m-hafnium(IV) oxide, $\mathrm{Lu_{Hf}}$-$\mathrm{Nb_{Hf}}$, charge +1, spin 1/2, about C1 symmetry, nucleus: O with 3 Hf at 2.06 to 2.16 Å, 2.65 Å from the atom with the most spin
functional: DD-PBE0 on HSE06 geometries
remark: the sign means little, as η is near 1
¹⁷O quadrupolar coupling constant C$_Q$: 1.09 MHz

α-Al2O3 (space group R-3c), F on O's site next to Y on Al's site, charge 0, spin 1/2, about C1 symmetry, nucleus: O with 3 Al at 1.77 to 1.91 Å and 1 Y at 2.22 Å, 2.22 Å from the atom with the most spin
functional: r²SCAN on HSE06 geometries
remark: this charge is never the stable one
¹⁷O quadrupolar coupling constant C$_Q$: 2.62 MHz
Voronoi atomic spin population ρ: 0.069 electrons